DFT results

## MgAg2SiTeSe3 (Cm), Cm order with 50% unlike pairs
PET-OMAD-S (machine-learned potential) results
total energy minus that of the Cm configuration in which 67% of pairs are unlike: 78.00 meV/atom

## HfS₄Se₄Sn₃ (Pm, monoclinic)
rev-vdW-DF2 results
E_form: -0.67 eV atom⁻¹